Computed values

Calculations on the substitutional-interstitial Ag-O pair (Ag on the Cu site) in cubic copper (Cu) in Fm-3m, #225 (supercell with 108 lattice sites) with PBEsol on rescaled r2SCAN geometries (remark: not checked against measurements; only an order of magnitude, with no vibrational entropy) yield a log₁₀ K_eq for the pairing reaction X + Y ⇌ XY at 100 °C (dilute limit, concentrations normalized per host atom) of 2.5 and a log₁₀ K_eq for the pairing reaction X + Y ⇌ XY at 400 °C (dilute limit, concentrations normalized per host atom) of 1.9.